First-principles data

Formula & System & Functional & θ_F-C-I [degrees] \\
\hline
gaseous CF2ClI⁺ & doublet, cation of: chlorodifluoroiodomethane & ωB97X-D3(BJ) & 110 \\
gaseous CFBr2I & name: dibromofluoroiodomethane & ωB97X-D3(BJ) & 109 \\